Simulation summary

H transport along the Σ5 (001) twist grain boundary in fcc Ir
functional: r2SCAN
remark: this method missed its lab check
relative stability of substitutional H (energy above the lowest-energy H state there): 0.78 eV
interstitial H energy relative to the most stable H site there: 0.00 eV

H transport along the Σ5 (001) twist grain boundary in fcc Cu
functional: PBEsol
remark: the same calculation in r2SCAN missed its lab check
relative stability of substitutional H (energy above the lowest-energy H state there): 0.65 eV
interstitial H energy relative to the most stable H site there: 0.00 eV